DFT results

Cs$_{2}$RbGdF$_{6}$ [#225] | DFT (r2SCAN) | calculated least direct gap: 6.07 eV
RaGaSnH [#156] | hybrid DFT (HSE06) | calculated least direct gap: 0.69 eV | calculated band gap with spin-orbit coupling: 0.54 eV | calculated least direct gap with spin-orbit coupling: 0.54 eV